DFT results

## InGa3Te2Se2 in Cm
MS0 results
remark: doubtful: it includes the strain energy of another functional's geometry
formation energy: -0.40 eV per atom

## Ta<sub>3</sub>V<sub>3</sub>RhNi in R3, no. 146
r²SCAN results
formation energy: -0.22 eV per atom

## Zr3VIn2C2 in P3m1
GGA-PBEsol results
formation energy: -0.65 eV per atom

## Y<sub>2</sub>Fe<sub>2</sub>CSi<sub>2</sub> in C2/m, no. 12
r²SCAN results
formation energy: -0.63 eV per atom

## stannite Ag<sub>2</sub>CdGeSe<sub>4</sub>
PET-OMAD-S (machine-learned potential) results
formation energy: -0.26 eV per atom

## Sc6IrAs2 in P-62m
HSE06 results
remark: doubtful: it includes the strain energy of another functional's geometry
formation energy: -1.03 eV per atom

## ScAl2N3 in Cm
LDA results
remark: doubtful: it includes the strain energy of another functional's geometry
formation energy: -1.79 eV per atom

## SrZn<sub>2</sub>InGa in I4mm, no. 107
LDA results
remark: doubtful: it includes the strain energy of another functional's geometry
formation energy: -0.31 eV per atom

## In<sub>4</sub>AlP<sub>3</sub>Sb<sub>2</sub> in Imm2, no. 44
GGA-PBEsol results
formation energy: -0.15 eV per atom

## Hg<sub>8</sub>N<sub>4</sub>ICl<sub>3</sub> in P-3m1, no. 164
GGA-PBEsol results
formation energy: 0.11 eV per atom

## Cu11Al in P-62m
GGA-PBEsol results
formation energy: -0.06 eV per atom

## CoCu<sub>8</sub> in I4/mmm, no. 139
GGA-PBEsol results
formation energy: 0.08 eV per atom